DFT results

formula & symmetry & case & functional & E_vac − E_VBM [eV] \\
\hline
(112)-oriented CoMgBaF6 surface & C2/c & 4 F termination above MgCo, from the bulk band edges & r²SCAN+U & 6.32 \\